First-principles data

We ran GGA-PBEsol on Na₂Pb₂S₃ (C2/m) (remark: without LO-TO splitting) and found that its highest zone-center phonon is 251 cm-1. We ran PBEsol+DMFT on a neutral missing aluminum atom (v_Al) (8-fold site) in RhPt₄Al₅ (P4/m) (30-atom cell) and found that its largest lasting moment of a d shell in the paramagnet is 0.087 μB and its largest instantaneous moment of a d shell is 1.122 μB. We ran LDA on an arsenic atom occupying a phosphorus lattice site (As_P) in Zr₅P₂S₄ (R3̄m) (1 in 6) and found that its density of states within about 0.4 eV of the Fermi level is 0.363 states/eV per atom. We ran evGW0@r2SCAN on Ca₂Ga₂O₅ (Ima2) and found that its calculated widest gap near the Fermi level is 4.695 eV and its calculated gap between filled and empty levels is 4.695 eV. We ran EAM (force field) on NiAu8 (I4/mmm) and found that its elastic constant C44 is 48.66 GPa, its Poisson's ratio (Hill average) is 0.410, its longitudinal speed of sound in a polycrystal is 3.389 km/s, its transverse speed of sound in a polycrystal is 1.326 km/s and its elastic Debye temperature is 176.2 K. When CoAu₃Al₆ (P3m1) is calculated with GGA-PBEsol (remark: without LO-TO splitting), the highest zone-center phonon is 373 cm-1. When the (010) surface of UCoGe (Pnma) (6.5 Å film) is calculated with GGA-PBEsol, the magnetic moment is 0.35 μB/atom. We ran r2SCAN+SOC on a neutral missing zinc atom (v_Zn) (next to 8 Rh, 1 Sb and 5 Zn) in Rh₄Zn₃Sb (I4/mmm) (32-atom cell) and found that its density of states within about 0.4 eV of the Fermi level is 0.292 states/eV per atom. When Sn substituting for Sb in Sr2Rh5Sb4 (Fmmm) (1 in 12) is calculated with LDA (remark: doubtful: it includes the strain energy of another functional's geometry), the substitution energy is -0.12 eV. When the ZrTaCoSi₂ (100) surface (I4̄m2) (5.7 Å film) is calculated with GGA-PBEsol, the density of states within about 0.2 eV of the Fermi level is 0.883 states/eV per atom and the largest spin moment on one atom is 0.000 μB. When the (110) facet of LiAlSe₂ (lithium aluminum diselenide) (I4̄2d) (6.2 Å film) is calculated with HSEsol (remark: doubtful: it includes the strain energy of another functional's geometry), the surface energy is 0.57 J/m2. We ran r²SCAN on PbSnSSe (R3m) and found that its electron effective mass is 0.24 m_e. We ran r2SCAN+D3(BJ) on Mg₂AlGaS₅ (C2/m) and found that its formation energy is -1.39 eV/atom. We ran mBEEF on the GaSn₂Bi (110) surface (I4̄2d) (4.5 Å film) and found that its density of states within about 0.2 eV of the Fermi level is 0.379 states/eV per atom. When TiRh4ZnInGa (I-4m2) is calculated with GGA-PBEsol, the density of states within about 0.4 eV of the Fermi level is 0.386 states/eV per atom and the energy of mixing from TiRh4Zn2Ga and TiRh4In2Ga in the P4/mmm structure is 2.043 meV/atom. When the ordered In₀.₈Ga₀.₂As (100) surface (I4̄) (4.7 Å film) is calculated with GGA-PBEsol, the work function is 4.33 eV.